G0W0@ωB97X-D3(BJ)//ωB97X-D3(BJ) gives gaseous MoCp(NH2)2 (name: diamido(cyclopentadienyl)molybdenum) (remark: not checked against measurements; a ground state's spin is unsure) a binding energy of occupied level 13 (counted from the highest, with levels of like energy grouped) of 12.2 eV, a binding energy of occupied level 14 (counted from the highest, with levels of like energy grouped) of 12.6 eV, a binding energy of occupied level 15 (counted from the highest, with levels of like energy grouped) of 13.4 eV, a binding energy of occupied level 16 (counted from the highest, with levels of like energy grouped) of 13.8 eV, a binding energy of occupied level 17 (counted from the highest, with levels of like energy grouped) of 14.1 eV and a binding energy of occupied level 18 (counted from the highest, with levels of like energy grouped) of 14.8 eV.
r2SCAN meta-GGA predicts that an O atom (bonded to 4 Zn; 2.71 Å from the defect) at interstitial H (charge -1; as H on metal; nearest metals Zn at 1.6 Å, Zn at 1.6 Å, Zn at 2.8 Å, Zn at 2.9 Å and Zn at 3.2 Å) in a-Ga-Zn-O (cation ratio Ga:Zn = 1:5) (remark: not checked against measurements; a learned potential made the glass; usually not the lowest form at this charge; includes a lasting rearrangement of the glass; without the cell's charged background, about 0.2 eV higher per unit of positive charge; with the core hole its sign may differ) has an initial-state O 1s binding-energy shift (relative to its element's mean in the defect-free film) of -0.14 eV and an initial-state O 1s binding-energy shift (relative to the same atom without the defect) of -0.06 eV.
HSE06 ΔSCF on r2SCAN+rVV10 geometries predicts that a C atom (in a molecule with no bond to the surface; bonded to 2 H, N and C; one of 8 alike) of intact adsorbed Hf(NEt2)4 on NH2- and NH-covered beta-phase Si3N4(0001) (6.0 and 6.0 per nm², respectively) (areal coverage of 0.67 per square nanometer) (remark: not checked against measurements) has a core-level C 1s binding-energy shift (relative to C bonded to 2 H, N and C in gaseous Hf(NEt2)4, a mean over 8 such atoms) of -0.97 eV.
r2SCAN-D4/SMD//B3LYP-D4 predicts that F⁻-induced Si–Si bond scission in the silicon model cluster SiH(SiH3)2–SiH3 in water (associative pathway, 2 additional explicit waters, etchant concentration 1 mol/L) (remark: this method missed its lab check) has a Gibbs energy of the reactant complex relative to the separated reactants (25 °C) of 26.6 kJ/mol, a Gibbs energy of the first transition state relative to the separated reactants (Si-F forms, 25 °C) of 49.9 kJ/mol, a Gibbs energy of the first intermediate relative to the separated reactants (adduct, 25 °C) of 42.5 kJ/mol, a Gibbs energy of the second transition state relative to the separated reactants (Si-Si breaks, 25 °C) of 104.4 kJ/mol, a Gibbs energy of the second intermediate relative to the separated reactants (with the bond broken and a new group on the center, 25 °C) of 88.6 kJ/mol and a Gibbs energy of the third transition state relative to the separated reactants (Si-O forms and H transfer, 25 °C) of 92.9 kJ/mol.
PBEsol ΔSCF on r2SCAN+rVV10 geometries gives a surface O atom (bonded to H and 2 La; accepting an H bond from O; 0.2 Å above the adsorbate-free surface's top heavy atom) beside intact adsorbed MeOH on hydroxylated hexagonal La2O3(0001), with 10.0 OH per nm² (coverage 0.83 per nm²) (remark: its lab check passed, but had no case like this; one of several forms of this termination; the surface is metastable, as it has a lower form; the substrate's O line converged slowly; a bond of the surface opens; a little less sure, as it converged slowly) a core-level O 1s binding-energy shift (relative to the substrate's own line) of 2.58 eV.
r2SCAN meta-GGA gives a Zn atom (with a share of the trapped electrons; neighbours O at 1.95, 2.01 and 2.07 Å; nearest metal Ga at 2.41 Å; 1.89 Å from the defect) at an O vacancy holding one H (charge -1; as H on metal; the missing O was bonded to 1 In, 1 Ga and 1 Zn; nearest metals Ga at 1.8 Å, Zn at 1.9 Å, Zn at 2.5 Å, In at 2.7 Å and Ga at 3.6 Å) in amorphous In-Ga-Zn-O (In:Ga:Zn = 2:1:2) (remark: not checked against measurements; a learned potential made the glass; it may ionize in a larger cell; metals trap two of the electrons, and in HSE06 such forms are almost never as stable as charge +1; without the cell's charged background, about 0.2 eV higher per unit of positive charge; with the core hole its sign may differ) an initial-state Zn 1s binding-energy shift (relative to its element's mean in the defect-free film) of 0.25 eV and an initial-state Zn 1s binding-energy shift (relative to the same atom without the defect) of 0.18 eV.
r2SCAN ΔSCF on r2SCAN+rVV10 geometries gives a surface Ta atom (bonded to 3 N, and to Mo of the adsorbate; level with the adsorbate-free surface's top heavy atom) beside reacted MoCl5 (split into Cl2Mo (on Ta) and 3 × Cl (on Ta)) on bare θ-TaN(0001), ending in Ta (areal coverage of 1.12 per square nanometer) (remark: its lab check passed, but had no case like this; the surface is metastable, as it has a lower form; its calibration, in a metal, may not carry over; other products may be lower) a core-level Ta 4f7/2 binding energy (from the Fermi level, calibrated to one measured line) of 22.25 eV.
optB88-vdW on rev-vdW-DF2 geometries predicts that an ordered monolayer of the phosphonic acid C12H27O3P (R-PO(OH)2 → RPO3H* + ½ H2, R = dodecyl) on bare Ru(10-10) (4.36 molecules per nm², 1 per cell) (remark: not checked against measurements; noisy by about 0.05 eV) has a work function of the uncoated surface of 5.04 eV.
RPBE//r2SCAN+rVV10 gives the etch step Cl2(g) → 2 Cl (each on 3 Ni) (Cl2 breaking its Cl-Cl bond) on bare Ni(111) (0.83 nm² cell) (remark: not checked against measurements) a reaction energy (from the separated reactants to the product) of -3.42 eV.
RPBE on r2SCAN geometries predicts that Cd diffusing by the vacancy mechanism in hafnium mononitride (HfN) in Fm-3m, no. 225 (replacing nitrogen, with a nitrogen-site vacancy as its partner) (remark: the same calculation in r2SCAN missed its lab check) has an activation energy of diffusion at a fixed vacancy concentration of 2.65 eV.
PBEsol on r2SCAN geometries predicts that Be in an interstitial position in AlTa2C in P6_3/mmc, no. 194 (remark: not checked against measurements) has a solution energy (against bulk Be) of 0.85 eV.
r2SCAN meta-GGA predicts that AlN:In,La (4.17 and 4.17 cat%, respectively), layered hexagonal structure with the layers fixed flat (cell and ions relaxed to zero stress, single Al44In2La2N48 SQS cell) (remark: not checked against measurements) has a lattice constant a of 3.349 Å and a lattice constant c of 4.294 Å.
r2SCAN molecular dynamics gives the tungsten recoil atom in tungsten diselenide (WSe2) (2H polytype, bonded to 6 Se, 150-atom cell at 0 K, r2SCAN+rVV10 lattice, recoil about 3° off [-1010] and 38° from a bonded neighbour, impact parameter 1.6 Å to the W atom 2.9 Å ahead) (remark: not checked against measurements) an energy stored in the relaxed damage (after a recoil of 42.8 eV) of 9.27 eV.
r2SCAN meta-GGA predicts that interstitial Ni in amorphous LaAlO3 (total cell charge 0, mean over cells of the lowest-energy site) (remark: this method missed its lab check; a learned potential made the glass) has a distance from Ni to its nearest atom of 1.81 Å.
ωB97M-V//ωB97X-D3(BJ) gives gaseous NbPhCl4 (name: tetrachloro(phenyl)niobium) a C 2p share of the orbital emptied by vertical ionization of 87 %, a Cl 3p share of the orbital emptied by vertical ionization of 11 % and a root-mean-square radius of the orbital emptied by vertical ionization of 2.1 Å.
r2SCAN on r2SCAN+rVV10 geometries predicts that a surface Cu atom (bonded to 9 Cu, and to N of the adsorbate; 0.2 Å above the adsorbate-free surface's top heavy atom) beside intact adsorbed HNEtMe on clean Cu(111) surface (areal coverage of 1.14 per square nanometer) has a Bader charge of Cu (ground state) of 0.16 e and a Bader charge of Cu (with the core hole, counting its charge) of 0.66 e.